DFT results

## CuMg14AlO16 [P4/mmm], holes
r2SCAN+SOC results
remark: The undoped crystal's own electrons and holes change the coefficient by 10 μV/K or more up to 10¹⁹ per cm³ at 900 K, and the second set's often at heavier doping and lower temperature too. Those values, of which some even have their sign reversed, hang on the gap, and on giving electrons and holes the same relaxation time. r2SCAN usually makes a gap too narrow. HSE06 gives these bands a gap of 2.36 eV
Seebeck coefficient S at T = 300 K and doping concentration 1e+18 cm⁻³: 699 μV K⁻¹
Seebeck coefficient S at T = 300 K and doping concentration 1e+19 cm⁻³: 500 μV K⁻¹
Seebeck coefficient S at T = 300 K and doping concentration 1e+20 cm⁻³: 300 μV K⁻¹
Seebeck coefficient S at T = 300 K and doping concentration 1e+21 cm⁻³: 86 μV K⁻¹

## Cu2InBSe4 [I-4, no. 82]
HSE06+SOC results
intrinsic Seebeck coefficient at 900 K with DOS scattering: -898 μV K⁻¹

## SrZn2As2 [P-3m1, no. 164], n-type carriers
r2SCAN+SOC results
remark: The undoped crystal's own electrons and holes change the coefficient by 10 μV/K or more up to 10¹⁸ per cm³ at 900 K, and the second set's often at heavier doping and lower temperature too. Those values hang on the gap, and on giving electrons and holes the same relaxation time. r2SCAN usually makes a gap too narrow. HSE06 gives these bands a gap of 1.05 eV
(PF/τ)_max (300 K, abs(S) ≥ 100 μV/K): 7.4 ×10¹⁰ W/(m K² s)
(PF/τ)_max (600 K, abs(S) ≥ 100 μV/K): 16 ×10¹⁰ W/(m K² s)
(PF/τ)_max (900 K, abs(S) ≥ 100 μV/K): 61 ×10¹⁰ W/(m K² s)

## MgCdTeSe [R3m, no. 160]
r2SCAN and r2SCAN+rVV10 results
maximum Pockels coefficient r_max: 2.98 pm/V
largest EO figure of merit n³r: 39.8 pm/V
largest n³r divided by the dielectric constant along the field: 4.66 pm/V